First-principles data

[RPBE] O interstitial at the (-5 -3 4)/(-3 2 1) asymmetric GB (31°) of θ-CuAl2, 88 sites prescreened with a machine-learned potential, this one at rank 80 from the most stable, 0.91 solute atoms per square nanometre (remark: not checked against measurements): E(segregated) − E(most stable site in bulk CuAl2) = 1.47 eV